Computed values

PBE0-D3(BJ) gives gaseous ZrCl (remark: spin-orbit coupling is treated only roughly; a ground state's spin is unsure) a quartet → BS doublet spin-state energy ΔE of 20.9 kJ mol⁻¹. ωB97M(2)//PBE0-D3(BJ) predicts that gaseous CrF3 has a quartet → BS doublet spin-state energy ΔE of 80.4 kJ mol⁻¹. PBE0-D3(BJ) gives gaseous NbF2 a quartet → BS doublet spin-state energy ΔE of 60.3 kJ mol⁻¹. r2SCAN-D4//PBE0-D3(BJ) predicts that gaseous WF3 has a quartet → BS doublet spin-state energy ΔE of 18.5 kJ mol⁻¹. r2SCAN-D4//PBE0-D3(BJ) predicts that gaseous Cr(mmp)3 (mmp: 1-methoxy-2-methyl-2-propoxo) has a quartet → BS doublet spin-state energy ΔE of 92.3 kJ mol⁻¹.